Computed values

With DFT-r2SCAN, we obtain for Ag2CdIn2 (space group C2/m) an Im ε_inter at ħω = 3 eV of 7.1 and an Im ε_inter at ħω = 5 eV of 2.1.
With DFT-r2SCAN, we obtain for LuIn₃ (space group Pm3̄m) an Im ε_inter at ħω = 0.5 eV of 77, an Im ε_inter at ħω = 0.75 eV of 32, an Im ε_inter at ħω = 1 eV of 41, an Im ε_inter at ħω = 1.25 eV of 42, an Im ε_inter at ħω = 1.5 eV of 37 and an Im ε_inter at ħω = 2 eV of 30.
With DFT-r2SCAN, we obtain for Sc2ZrSnB (space group P4/mmm) an Im ε_inter at ħω = 0.5 eV of 1.4, an Im ε_inter at ħω = 0.75 eV of 1.9, an Im ε_inter at ħω = 1 eV of 7.9, an Im ε_inter at ħω = 1.25 eV of 14, an Im ε_inter at ħω = 1.5 eV of 19 and an Im ε_inter at ħω = 2 eV of 22.
Calculations on Nb₃SnH₂ (space group Ama2) with DFT-r2SCAN yield an Im ε_inter at ħω = 0.5 eV of 43, an Im ε_inter at ħω = 0.75 eV of 29, an Im ε_inter at ħω = 1 eV of 26, an Im ε_inter at ħω = 1.25 eV of 26, an Im ε_inter at ħω = 1.5 eV of 27 and an Im ε_inter at ħω = 2 eV of 30.
Calculations on Nb₇Ir₆ (space group R3̄m) with DFT-r2SCAN yield an Im ε_inter at ħω = 0.5 eV of 126, an Im ε_inter at ħω = 0.75 eV of 73, an Im ε_inter at ħω = 1 eV of 51, an Im ε_inter at ħω = 1.25 eV of 41, an Im ε_inter at ħω = 1.5 eV of 37 and an Im ε_inter at ħω = 2 eV of 35.
With DFT-r2SCAN, we obtain for La2IrPd3Ga4 (space group P-4m2) an Im ε_inter at ħω = 0.5 eV of 78, an Im ε_inter at ħω = 0.75 eV of 52, an Im ε_inter at ħω = 1 eV of 43, an Im ε_inter at ħω = 1.25 eV of 27, an Im ε_inter at ħω = 1.5 eV of 19 and an Im ε_inter at ħω = 2 eV of 16.
Calculations on La₃Ag₄Sn₄ (space group Immm) with DFT-r2SCAN yield an Im ε_inter at ħω = 3 eV of 15 and an Im ε_inter at ħω = 5 eV of 7.4.
With DFT-r2SCAN, we obtain for Sc₂Pd₄GaSi (space group Amm2) an Im ε_inter at ħω = 0.5 eV of 32, an Im ε_inter at ħω = 0.75 eV of 31, an Im ε_inter at ħω = 1 eV of 35, an Im ε_inter at ħω = 1.25 eV of 30, an Im ε_inter at ħω = 1.5 eV of 25 and an Im ε_inter at ħω = 2 eV of 16.
Calculations on YScMgRu (space group P4mm) with DFT-r2SCAN yield an Im ε_inter at ħω = 3 eV of 11 and an Im ε_inter at ħω = 5 eV of 6.9.
Calculations on Mg2AgZn (space group P4/mmm) with DFT-r2SCAN yield an Im ε_inter at ħω = 0.5 eV of 37, an Im ε_inter at ħω = 0.75 eV of 34, an Im ε_inter at ħω = 1 eV of 34, an Im ε_inter at ħω = 1.25 eV of 57, an Im ε_inter at ħω = 1.5 eV of 36 and an Im ε_inter at ħω = 2 eV of 13.
Calculations on V₂W₅Mo₅ (space group C2/m) with DFT-r2SCAN yield an Im ε_inter at ħω = 0.5 eV of 32, an Im ε_inter at ħω = 0.75 eV of 24, an Im ε_inter at ħω = 1 eV of 33, an Im ε_inter at ħω = 1.25 eV of 35, an Im ε_inter at ħω = 1.5 eV of 34 and an Im ε_inter at ħω = 2 eV of 26.
Calculations on Pd2AsO6 (space group P42/mnm) with DFT-r2SCAN yield an Im ε_inter at ħω = 0.5 eV of 6.0, an Im ε_inter at ħω = 0.75 eV of 15, an Im ε_inter at ħω = 1 eV of 19, an Im ε_inter at ħω = 1.25 eV of 14, an Im ε_inter at ħω = 1.5 eV of 11 and an Im ε_inter at ħω = 2 eV of 3.9.
With DFT-r2SCAN, we obtain for Ni (space group P63/mmc) an Im ε_inter at ħω = 3 eV of 9.4 and an Im ε_inter at ħω = 5 eV of 3.8.
With r2SCAN+rVV10, we obtain for Ba3Ag2Bi4 (space group C2/m) an Im ε_inter at ħω = 3 eV of 14 and an Im ε_inter at ħω = 5 eV of 5.8.
Calculations on NbRh₆In₅ (space group Cmmm) with DFT-r2SCAN yield an Im ε_inter at ħω = 3 eV of 14 and an Im ε_inter at ħω = 5 eV of 8.2.
Calculations on Hf₂TaNbC₄ (space group P2/m) with DFT-r2SCAN yield an Im ε_inter at ħω = 3 eV of 11 and an Im ε_inter at ħω = 5 eV of 15.
With DFT-r2SCAN, we obtain for Mg2Au5 (space group C2/c) an Im ε_inter at ħω = 0.5 eV of 98, an Im ε_inter at ħω = 0.75 eV of 82, an Im ε_inter at ħω = 1 eV of 56, an Im ε_inter at ħω = 1.25 eV of 32, an Im ε_inter at ħω = 1.5 eV of 21 and an Im ε_inter at ħω = 2 eV of 9.4.
With DFT-r2SCAN, we obtain for BaNi₅Sb₂ (space group Immm) an Im ε_inter at ħω = 3 eV of 7.4 and an Im ε_inter at ħω = 5 eV of 8.4.
Calculations on Ca₂Pd₄AlSi₃ (space group P4̄m2) with DFT-r2SCAN yield an Im ε_inter at ħω = 3 eV of 5.1 and an Im ε_inter at ħω = 5 eV of 5.7.
Calculations on V₂WMo (space group Fm3̄m) with DFT-r2SCAN yield an Im ε_inter at ħω = 0.5 eV of 45, an Im ε_inter at ħω = 0.75 eV of 30, an Im ε_inter at ħω = 1 eV of 28, an Im ε_inter at ħω = 1.25 eV of 25, an Im ε_inter at ħω = 1.5 eV of 27 and an Im ε_inter at ħω = 2 eV of 26.
With DFT-r2SCAN, we obtain for Hf2Pd3Pt (space group P4mm) an Im ε_inter at ħω = 0.5 eV of 29, an Im ε_inter at ħω = 0.75 eV of 29, an Im ε_inter at ħω = 1 eV of 24, an Im ε_inter at ħω = 1.25 eV of 16, an Im ε_inter at ħω = 1.5 eV of 12 and an Im ε_inter at ħω = 2 eV of 9.9.
With r2SCAN+U, we obtain for Sr₂CoFeO₆ (space group Cmmm) an Im ε_inter at ħω = 3 eV of 6.5 and an Im ε_inter at ħω = 5 eV of 1.1.
With DFT-r2SCAN, we obtain for Y₂NiAuAl₄ (space group Amm2) an Im ε_inter at ħω = 0.5 eV of 11, an Im ε_inter at ħω = 0.75 eV of 14, an Im ε_inter at ħω = 1 eV of 17, an Im ε_inter at ħω = 1.25 eV of 25, an Im ε_inter at ħω = 1.5 eV of 36 and an Im ε_inter at ħω = 2 eV of 25.
With DFT-r2SCAN, we obtain for Ru₂CuAl₃ (space group Cmmm) an Im ε_inter at ħω = 3 eV of 11 and an Im ε_inter at ħω = 5 eV of 7.3.
With DFT-r2SCAN, we obtain for Ca₂CuSi (space group Amm2) an Im ε_inter at ħω = 0.5 eV of 22, an Im ε_inter at ħω = 0.75 eV of 15, an Im ε_inter at ħω = 1 eV of 11, an Im ε_inter at ħω = 1.25 eV of 17, an Im ε_inter at ħω = 1.5 eV of 16 and an Im ε_inter at ħω = 2 eV of 12.
With DFT-r2SCAN, we obtain for HfCoNiAl (space group F-43m) an Im ε_inter at ħω = 0.5 eV of 8.7, an Im ε_inter at ħω = 0.75 eV of 12, an Im ε_inter at ħω = 1 eV of 15, an Im ε_inter at ħω = 1.25 eV of 16, an Im ε_inter at ħω = 1.5 eV of 16 and an Im ε_inter at ħω = 2 eV of 29.
With DFT-r2SCAN, we obtain for Mg₆IrBi₂ (space group P6̄2m) an Im ε_inter at ħω = 0.5 eV of 35, an Im ε_inter at ħω = 0.75 eV of 24, an Im ε_inter at ħω = 1 eV of 12, an Im ε_inter at ħω = 1.25 eV of 11, an Im ε_inter at ħω = 1.5 eV of 13 and an Im ε_inter at ħω = 2 eV of 19.
With DFT-r2SCAN, we obtain for Ta₄CS₅ (space group C2/m) an Im ε_inter at ħω = 0.5 eV of 5.6, an Im ε_inter at ħω = 0.75 eV of 5.6, an Im ε_inter at ħω = 1 eV of 5.9, an Im ε_inter at ħω = 1.25 eV of 7.6, an Im ε_inter at ħω = 1.5 eV of 11 and an Im ε_inter at ħω = 2 eV of 14.
Calculations on Y₂PdTe (space group R3̄m) with r2SCAN+rVV10 yield an Im ε_inter at ħω = 0.5 eV of 46, an Im ε_inter at ħω = 0.75 eV of 29, an Im ε_inter at ħω = 1 eV of 21, an Im ε_inter at ħω = 1.25 eV of 18, an Im ε_inter at ħω = 1.5 eV of 8.7 and an Im ε_inter at ħω = 2 eV of 3.8.
Calculations on Ba3Pd4In4 (space group Immm) with DFT-r2SCAN yield an Im ε_inter at ħω = 0.5 eV of 45, an Im ε_inter at ħω = 0.75 eV of 31, an Im ε_inter at ħω = 1 eV of 24, an Im ε_inter at ħω = 1.25 eV of 21, an Im ε_inter at ħω = 1.5 eV of 22 and an Im ε_inter at ħω = 2 eV of 14.
Calculations on LaNi₃CuZn (space group P2/m) with DFT-r2SCAN yield an Im ε_inter at ħω = 0.5 eV of 100, an Im ε_inter at ħω = 0.75 eV of 76, an Im ε_inter at ħω = 1 eV of 54, an Im ε_inter at ħω = 1.25 eV of 38, an Im ε_inter at ħω = 1.5 eV of 30 and an Im ε_inter at ħω = 2 eV of 18.
With DFT-r2SCAN, we obtain for Ta3CrAl2C2 (space group P3m1) an Im ε_inter at ħω = 0.5 eV of 50, an Im ε_inter at ħω = 0.75 eV of 37, an Im ε_inter at ħω = 1 eV of 31, an Im ε_inter at ħω = 1.25 eV of 22, an Im ε_inter at ħω = 1.5 eV of 22 and an Im ε_inter at ħω = 2 eV of 19.